Simulation summary

Calculations on orthorhombic Al<sub>2</sub>AgRu<sub>2</sub>Ti in #65 with optB88-vdW (remark: doubtful: it includes the strain energy of another functional's geometry) yield a formation energy of -0.45 eV per atom.
Calculations on TaV2S6 in R-3 with DFT-LDA (remark: doubtful: it includes the strain energy of another functional's geometry) yield a formation energy of -1.05 eV per atom.
Calculations on tetragonal Lu<sub>8</sub>Si<sub>5</sub>C in #82 with optB88-vdW (remark: doubtful: it includes the strain energy of another functional's geometry) yield a formation energy of -0.61 eV per atom.
With r2SCAN+rVV10, we obtain for hexagonal TaLuAs<sub>2</sub> in #194 a formation energy of -0.98 eV per atom.